{"formula": "ordered RbKSe0.75S0.25", "sg": "No. 6", "xc": "optB88-vdW", "remark": "doubtful: it includes the strain energy of another functional's geometry", "formation energy referenced to the Pnma phases of RbKS and RbKSe [meV atom⁻¹]": 2.066}
{"formula": "Mg3Al3Sb3SO2", "sg": "No. 8", "xc": "AM05", "remark": "doubtful: the cell's symmetry or starting geometry may have kept it from a lower structure", "near-Fermi-level density of states (DOS, window half-width ≈ 0.4 eV) [states/eV per atom]": 0.102}
{"formula": "Pd5Hg", "sg": "No. 65", "xc": "DFT (PBEsol)", "cell volume per atom [Å³ per atom]": 15.3}
{"formula": "PdSbAs", "sg": "No. 31", "case": "under biaxial strain of -0.8% in the (001) plane", "xc": "DFT (r2SCAN)", "unit-cell parameter a [Å]": 3.919, "unit-cell parameter b [Å]": 5.080, "length of lattice vector c [Å]": 6.356, "volumetric mass density [g/cc]": 7.955, "average nearest-neighbor distance ⟨d_NN⟩ [Å]": 2.554, "minimum distance from Pd to its nearest neighbors [Å]": 2.512}
{"formula": "CdIn2GeAs4", "sg": "No. 121", "xc": "DFT (r2SCAN)", "bulk modulus [GPa]": 59}
{"formula": "RbAg3Te2", "sg": "No. 164", "case": "under biaxial strain of +0.8% in the (0001) plane", "xc": "r2SCAN+D4", "lowest zone-centre optic mode frequency (negative when imaginary) [cm^-1]": 35.27, "ε_∞ (isotropic average)": 5.329, "orientationally averaged refractive index in the long-wavelength limit": 2.308, "linear birefringence (e-ray index minus o-ray index)": -0.127}
{"formula": "tetragonal scheelite BiVO4", "sg": "I41/a", "case": "-3% biaxial strain in the (110) plane", "xc": "hybrid DFT (HSE06)", "computed direct gap E_g,dir [eV]": 3.194}
{"formula": "LaInTe2", "sg": "No. 160", "case": "uniaxial strain ε = +2% along [11-20]", "xc": "DFT (PBEsol)", "remark": "doubtful", "ε_∞ (isotropic average)": 12.18, "orientationally averaged refractive index in the long-wavelength limit": 3.490}
{"formula": "MnSiAl", "sg": "No. 131", "xc": "hybrid DFT (HSE06)", "remark": "doubtful; without LO-TO splitting", "highest Γ-point phonon frequency [cm^-1]": 417}
{"formula": "ZrAuCd2", "sg": "No. 123", "xc": "WC", "computed bandgap [eV]": 0.00}
{"formula": "CrIr3", "sg": "Pm-3m", "xc": "DFT-LDA", "net magnetization [μB per atom]": 0.25}
{"formula": "Hf2VMo2", "sg": "No. 166", "xc": "AM05", "near-Fermi-level density of states (DOS, window half-width ≈ 0.2 eV) [states/eV per atom]": 1.112}